Calculated properties

TaNb$_{3}$W$_{2}$C$_{3}$ [P3m1] / DFT-LDA / N(E) within ~0.4 eV of E$_{F}$: 0.399 states/eV per atom
NaScBi$_{2}$O$_{6}$ [R3], Sc$_\text{Bi}^{0}$ defect (site 2 of 2), 30-atom cell / r²SCAN+D3(BJ) (remark: doubtful) / calculated largest E$_{g}$ near the Fermi energy: 2.186 eV
CaIn$_{2}$Ga$_{2}$ [I4/mmm] / r2SCAN meta-GGA / calculated VBM–CBM gap: 0.0 eV
Sn$_{3}$Ge$_{3}$Si$_{2}$ [Pmm2], Ga$_\text{Sn}$ defect (next to 4 Si), 1 in 12 / HSE06 hybrid DFT / calculated energy separation between the highest filled and lowest empty states: 0.000 eV
LiCNS [Pnma], C$_\text{S}^{0}$ defect, 32-atom cell / r2SCAN meta-GGA / net magnetic moment of the simulation cell (spin only): 2 μB / largest local magnetic moment (spin contribution): 0.493 μB
Hf2ZrC2N [P-3m1] / PET-OMat-S (machine-learned potential) / VRH shear modulus G: 167.6 GPa / Hill-averaged Young's modulus: 406.7 GPa / c$_{11}$: 461.3 GPa / c$_{12}$: 125.5 GPa / c$_{13}$: 127.7 GPa / c$_{33}$: 443.5 GPa
MgGe$_{2}$I$_{6}$ [C2/m] / r²SCAN+rVV10 / cell volume per atom: 35 Å^3/atom
Nb$_{5}$Cr$_{4}$Fe [P4/mmm], (101) surface, 6.0 Å film / HSE06 hybrid DFT / N(E) within ~0.2 eV of E$_{F}$: 0.572 states/eV per atom / spin polarisation in the vicinity of the Fermi level: -12.11 % / largest local magnetic moment (spin contribution): 3.853 μB
Ba₄AsBr₅ [Immm, no. 71] / MACE-MPA-0+D3(BJ) (machine-learned potential) / lowest ω$_{opt}$(Γ) (< 0 if imaginary): 20.41 1/cm
HfZr$_{2}$N$_{3}$ [P$\bar{6}$m2], V$_\text{Zr}^{0}$ defect (site 2 of 3), 48-atom cell, from the pure elements / GGA-PBEsol / energy of formation: 4.7 eV
InBiO$_{4}$ [Cmmm], (100) surface, 10.2 Å film / GGA-PBEsol / γ$_{surf}$: 1.3 J/m^2
YSc2Pd3 [P4/mmm], (110) surface, 9.4 Å film / GGA-PBEsol / WF: 3.4 eV
LiZrSe$_{2}$, (11$\bar{2}$0)-oriented film, about 11 Å thick, with Te for the outermost Se / HSE06 hybrid DFT / calculated VBM–CBM gap: 0.0 eV
TiCoNiCu [F$\bar{4}$3m] / DFT-LDA / N(E) within ~0.4 eV of E$_{F}$: 0.632 states/eV per atom
Sc2AgAuAl2 [P3] / HSE06 hybrid DFT / formation energy: -0.6 eV atom⁻¹
La$_{5}$CoSn [P4/mmm] / SG4 / N(E) within ~0.4 eV of E$_{F}$: 1.176 states/eV per atom
Ti$_{2}$MoAlC$_{2}$ [P6$_{3}$mc], Al$_\text{Ti}^{0}$ defect (3-fold site), 48-atom cell / r2SCAN meta-GGA / average nearest-neighbor outward relaxation at the defect site: 0.018 angstrom / greatest distance moved by any host atom: 0.034 angstrom
Ru$_{5}$AuGa$_{6}$ [Immm], (001) surface, 19.1 Å film / optB88-vdW / N(E) within ~0.2 eV of E$_{F}$: 0.584 states/eV per atom
Rb$_{2}$CdFCl$_{3}$ [Immm] / r²SCAN+D3(BJ)-ATM / m$_{e}$*: 0.48 m₀
Ca$_{5}$Pd$_{2}$ [C2/c], (001) surface, 7.6 Å film / HSE06 hybrid DFT / WF: 2.9 eV
Y4InSe3 [I4/mmm], (100) surface, 14.5 Å film / r2SCAN meta-GGA / WF: 3.2 eV
Cd₆Sn₂TeSSe₆ [Amm2, no. 38] / HSE06 hybrid DFT / calculated VBM–CBM gap: 0.0 eV
Pd$_{4}$Au$_{2}$Cu$_{5}$ [C2/m], (100) surface, 12.8 Å film / PET-OMat-S (machine-learned potential) / γ$_{surf}$: 1.5 J/m^2
KSrBi [P6$_{3}$/mmc] / GGA-PBEsol / cell volume per atom: 36 Å^3/atom